Simulation summary

Task: estimate the r2SCAN meta-GGA result for Y2Ni3Zn in P63/mmc.
Answer: shear modulus μ 47.0 GPa, elastic modulus (E) 124 GPa, Poisson's coefficient ν 0.32, density 7.30 g cm⁻³, modulus of hydrostatic compression 111 GPa and AU 0.48

Q: What does r2SCAN+rVV10 give for Tl4AtBr3 in Cmmm, #65?
A: The mh* (∥ c) is 0.28 m₀, the mh* along a is 0.34 m₀ and the hole effective mass along [010] is 0.70 m₀.

Task: estimate the r2SCAN+rVV10 result for TaNbW2S8 in Pmm2.
Answer: DOS at EF with SOC 0.38 per eV per atom and spin-orbit-corrected cohesive energy E_coh 5.63 eV per atom

Task: estimate the HSE06 hybrid DFT result for CaMnFeF6 (calcium manganese iron fluoride) in P42nm, #102.
Answer: calculated E_gap 3.8 eV

Task: estimate the r2SCAN shifted to the HSE06 gap result for alpha-Gd2NCl3.
Answer: a-axis refractive index at 589 nm 2.04, refractive index along the b axis at 589 nm 2.04 and refractive index n in the crystallographic c direction at λ = 589 nm 2.09

Task: estimate the r2SCAN meta-GGA result for NiPd5Cu4 intermetallic in P4/mmm, #123.
Answer: electronic DOS at the Fermi energy 0.46 per eV per atom

Task: estimate the r2SCAN meta-GGA result for Ca2ScTaN4 (calcium scandium tantalum nitride) in P2/m, #10.
Answer: incompressibility 183 GPa

Task: estimate the r2SCAN meta-GGA result for ScTaCo2Bi2 intermetallic in Pmn21, #31.
Answer: per-atom electron population of the occupied Sc(3d) states 2.0, occupied Sc 3d band centre relative to the VBM -1.73 eV, per-atom electron population of the occupied Ta(5d) states 4.0, occupied Ta 5d band centre relative to the VBM -2.31 eV, per-atom electron population of the occupied Co(3d) states 8.1 and occupied Co 3d band centre relative to the VBM -1.47 eV

Q: What does r2SCAN+U give for SrZnCr(PO4)2 in P-1, #2?
A: The mean-field transition temperature TMF is 242 K, the θCW is -239 K, the width of the magnon spectrum is 11 meV and the maximum magnon velocity is 4.2 km/s.

Task: estimate the r2SCAN meta-GGA result for Ti3AlN (titanium aluminum nitride) in Cmcm, #63.
Answer: unscreened Drude plasma energy 3.53 eV, unscreened plasma energy (minimum over polarisation directions) 1.87 eV, first (lowest) plasmon energy 15.92 eV, percentage of solar radiation absorbed by an opaque slab 47 %, visible light transmittance of a 10 nm film 25 % and width of the hyperbolic region 0.00 eV

Q: What does r2SCAN+U give for PbIn2NpBr8 (lead indium neptunium bromide) in P2/m, #10?
A: The enthalpy of formation is -1.2 eV per atom.

Q: What does r2SCAN meta-GGA give for η-Hf3N2 in R-3m?
A: The absorption cross section per unit volume of a small sphere in water from 400 to 700 nm is 21 μm²/μm³ and the absorption cross section per unit volume of a small sphere in water from 700 to 1350 nm is 5.0 μm²/μm³.

Task: estimate the r2SCAN meta-GGA result for Mg3AgGa2 intermetallic in P4/mmm, #123.
Answer: incompressibility 59 GPa

Q: What does r2SCAN meta-GGA give for MgZn2MnS4 (magnesium zinc manganese sulfide) in I-42m, #121?
A: The splitting between the top valence band and the next same-spin band is 0.09 eV.

Q: What does r2SCAN meta-GGA give for V2Rh3Zn intermetallic in P4/mmm, #123?
A: The CIELAB lightness L* is 83, the a* coordinate in CIELAB color space is 0.00, the CIE 1976 b* coordinate is 1 and the C* value in CIELAB color space is 1.

Q: What does r2SCAN+U+rVV10 give for CrF5 in Pbcm?
A: The maximum local spin magnetic moment μ_spin within a sphere is 0.84 Bohr magnetons and the E(best non-AM order) − E(best AM order) is -0.6 meV per magnetic atom.